Task: estimate the PBEsol ΔSCF on r2SCAN+rVV10 geometries result for a surface Zn atom (bonded to F and 2 O, and to Cl of the adsorbate; 1.0 Å below the adsorbate-free surface's top heavy atom) beside reacted BCl3 (split into BCl2 (on O) and Cl (on Zn)) on fluorinated wurtzite ZnO(10-10), with 11.9 F per nm² (coverage 0.75 per nm²) (remark: its lab check passed, but had no case like this; the surface is metastable, as it has a lower form; its calibration, in a metal, may not carry over; other products may be lower).
Answer: Zn 2p3/2 binding energy (referenced to the vacuum level of the adsorbate-free surface, calibrated to one measured line) 1028.51 eV